crystal, space group, system, theory, lowest zone-centre optic mode frequency (negative when imaginary) [cm⁻¹]
chalcopyrite SnCdAs₂, -, -0.8% biaxial strain parallel to (110), PBEsol, 38.48
Pt6SnPb5, R32, -, r2SCAN, 54.12